First-principles data

AlAs (#216), biaxial tension, ε_xx = ε_yy, σ_zz = 0, z ⊥ (110) | r2SCAN | d(Al–As) of the most stretched bond at biaxial strain ε = 10% 2.675 Å | d(Al–As) of the most stretched bond at biaxial strain ε = 12% 2.729 Å | d(Al–As) of the most stretched bond at biaxial strain ε = 14% 2.784 Å | d(Al–As) of the most stretched bond at biaxial strain ε = 16% 2.848 Å | d(Al–As) of the most stretched bond at biaxial strain ε = 18% 2.913 Å | d(Al–As) of the most stretched bond at biaxial strain ε = 20% 2.982 Å